DFT results

compound  space group  method  calculated band gap [eV]
magnesium zirconium tantalum nitride Mg2ZrTaN4  Cmmm, #65  MGGAC  0.00